Calculated properties

[r²SCAN] WC-type NbN (space group P-6m2), W substituting for Nb, 1 in 18: DOS near EF (about ±0.4 eV) = 0.081 states/eV per atom